[PBE] orthorhombic YInAlN3 [Imm2]: hole effective mass (harmonic mean over directions) = 0.425 m_0
[PBEsol] beta-InGaO3, (100) face, film thickness 12.7 Å: E_vac − E_VBM = 6.74 eV
[PBE] orthorhombic PdNiGe2 [Pmn2_1], (100) face, film thickness 7.0 Å (remark: doubtful: it includes the strain energy of another functional's geometry): surface energy σ = 1.32 J/m2
[LDA] tetragonal Li4RhH4 [I4/m], (001) face, film thickness 6.1 Å: work function φ = 3.04 eV
[rSCAN] ullmannite nickel antimony sulfide: electronic DOS in a window of about ±0.4 eV centered on the Fermi energy = 0.453 states/eV per atom
[PET-OMat-S (machine-learned potential)] Ga3Al2P3As2 [R3m], (11-20) surface, 7.8 Å film: surface energy σ = 0.70 J/m2
[r2SCAN+D3(BJ)-ATM] cubic ordered Mg2Sn0.5Si0.5O4 [F-43m]: εs = 9.0
[PBEsol] LaYAl2O6 [R32], Sn substituting for Al, 1 in 8 (remark: doubtful): energy of substitution = 6.76 eV
[PBE+D3(BJ)] monoclinic antimony tribromide [C2/m], 2D sheet, 2 ML: energy of cleavage = 0.18 J/m2
[rSCAN] orthorhombic Zn3SSe2 [Cmc2_1], (100) face, film thickness 11.7 Å: E_vac − E_VBM = 6.25 eV
[PET-OMat-S+D3(BJ) (machine-learned potential)] monoclinic HfSnO4 [P2_1/m], (001) face, film thickness 13.6 Å: surface energy σ = 1.46 J/m2
[PBE+D3] AlGa3PAs3 [Pm]: calculated E_gap = 0.73 eV